Computed values

Within PBEsol, PuLi$_{3}$O$_{4}$ (I4/mmm) is found to have a largest local spin magnetic moment μ$_{spin}$ of 3.249 μ_B.